DFT results

compound  space group  system  method  remark  result
Cd2SnO4  C2/m, no. 12  neutral cadmium-on-tin antisite, calculated in a cell of 28 atoms  r2SCAN  -  M_tot per cell 2 Bohr magnetons; largest atomic spin magnetic moment 0.248 Bohr magnetons
Ag2CuAsO4  P1  Hg substituting for Ag (8-fold site), 1 in 10  AM05  doubtful: a missing or small moment may come from starting with too little spin, or none  M_tot per cell 0.000 Bohr magnetons; largest atomic spin magnetic moment 0.000 Bohr magnetons
Cd5HgTe6  R3  neutral Cd vacancy (site 1 of 3), 24-atom cell  r2SCAN+rVV10  doubtful: the moment doesn't fit the electron count, so bands are partly filled on this k-mesh  M_tot per cell 1.177 Bohr magnetons; largest atomic spin magnetic moment 0.156 Bohr magnetons
MgZnSnO4  Cm  neutral Sn vacancy (4-fold site), 28-atom cell  PBEsol  -  M_tot per cell 4 Bohr magnetons; largest atomic spin magnetic moment 0.593 Bohr magnetons
ZnGa2O4  I41/amd, no. 141  zinc-site molybdenum, 1/4 substitution  mTASK  -  M_tot per cell 3.958 Bohr magnetons; largest atomic spin magnetic moment 3.228 Bohr magnetons
Mg2Zn3S4Se  Cm, no. 8  neutral zinc-site vacancy (next to 3 S and 1 Se), calculated in a cell of 30 atoms  PBEsol+SOC  doubtful: the moment doesn't fit the electron count, so bands are partly filled on this k-mesh  M_tot per cell 1.395 Bohr magnetons; largest atomic spin magnetic moment 0.274 Bohr magnetons; maximum absolute local orbital moment 0.017 Bohr magnetons
Ba3CaGe2O8  P-3m1, no. 164  oxygen-site hydrogen (2-fold site), 1/16 substitution  PBEsol  -  M_tot per cell 1 Bohr magnetons; largest atomic spin magnetic moment 0.218 Bohr magnetons
ordered GaP0.75Sb0.25  I-42m, no. 121  phosphorus-site silicon (site 2 of 2), 1/12 substitution  r2SCAN+rVV10  doubtful  M_tot per cell 0.303 Bohr magnetons; largest atomic spin magnetic moment 0.066 Bohr magnetons